Computed values

C₉H₅N (P1̄), 1 GPa; B3LYP; calculated minimum vertical band gap: 4.265 eV
Ca4 Cl1 P1 Se2 (I4/mmm); BLYP; calculated minimum vertical band gap: 1.795 eV
Al1 Ga3 In1 N5 (R3m); revTPSS; calculated minimum vertical band gap: 1.652 eV
C7H4NiO2S7 (C2/c), at 4 GPa; DSH; calculated minimum vertical band gap: 0.835 eV
C10H10Br2N2 (P-1), at 3 GPa; rVV10; calculated minimum vertical band gap: 0.873 eV
La4Y3AlO12 (P-1), -1.2% biaxial strain in the (100) plane; evGW@r2SCAN; calculated minimum vertical band gap: 8.267 eV
Bi1 H1 In1 K1 (P3m1); r2SCAN50 (remark: doubtful); calculated minimum vertical band gap: 2.574 eV
Se2S (P21); r2SCAN+D3(BJ); calculated minimum vertical band gap: 1.662 eV
spinel Ge₃N₄, under biaxial strain of -2.4% in the (110) plane; HSE06; calculated minimum vertical band gap: 3.387 eV; median of the optical transition energies: 10.20 eV; average of the two in-plane principal stresses (tension taken as positive): -15.99 GPa
Li1 Na1 Ra1 Se4 Sn1 (I4̄), under biaxial strain of -0.8% in the (001) plane; HSE06; calculated minimum vertical band gap: 3.027 eV; median of the optical transition energies: 6.460 eV; strain energy Es: 0.765 meV/atom; average of the two in-plane principal stresses (tension taken as positive): -0.505 GPa
Ge2 Pb1 Te4 Tl2 (C2/m); PBEsol (remark: doubtful: the gap is so narrow that the bands may be crossed or inverted); calculated minimum vertical band gap: 0.540 eV
Al3 Ga4 In3 P4 Sb6 (Cm), 6 GPa; r²SCAN; calculated minimum vertical band gap: 0.488 eV